Calculated properties

r²SCAN run on InScZr2 (I4/mmm), species: O2, start: crystal finished: gravimetric O2 uptake in the first step = 1.6 %